Calculated properties

When interstitial Mn in diamond cubic Si (Fd-3m) (charge 0, spin 3/2, about C3v symmetry, nucleus: Si with 4 Si at 2.35 to 2.36 Å, 5.94 Å from the atom with the most spin, mean of 3 alike) is calculated with DD-PBE0 on HSE06 geometries, the net spin within the atom's Voronoi cell is 0.001 electrons. When Ti on Si's site next to a vacancy of C in 4H-SiC (P63mc) (4H polytype, charge +1, spin 1/2, on the hexagonal site of C and the quasi-cubic site of Si, about Cs symmetry, nucleus: C with 4 Si at 1.87 to 1.93 Å, 2.87 Å from the atom with the most spin) is calculated with r²SCAN on HSE06 geometries, the net spin within the atom's Voronoi cell is 0.065 electrons. When C on N's site next to P on Si's site in beta-Si3N4 (P63/m) (charge -1, spin 1/2, on the N site with 3 Si at a mean 1.74 Å, about Cs symmetry, nucleus: Si with 4 N at 1.68 to 1.74 Å, 3.0 Å from the atom with the most spin, mean of 2 alike) is calculated with PBEsol on HSE06 geometries (remark: this charge is never the stable one), the net spin within the atom's Voronoi cell is 0.046 electrons. When the germanium vacancy adjacent to fluorine in an interstitial position in zincblende Si$_{0.5}$Ge$_{0.5}$ (an ordered alloy, charge -1, spin 1, about Cs symmetry, nucleus: F with 1 Si at 1.63 Å, part of the defect, 2.84 Å from the atom with the most spin) is calculated with PBEsol on HSE06 geometries, the net spin within the atom's Voronoi cell is 0.038 electrons.